Calculated properties

amorphous Sn-Zn oxide (Sn:Zn = 2:1); r²SCAN (remark: a learned potential made the glass); mean d_Sn-O (bond length) 2.084 Å; mean d_Zn-O (bond length) 2.039 Å